Calculated properties

cubic ordered InAs₀.₂₅P₀.₇₅ (P4̄3m), K at an interstitial site (Kᵢ), atomically ordered alloy by r2SCAN+rVV10 → nearest-neighbour distance d_NN of K (neighbour: In), charge +1 2.88 Å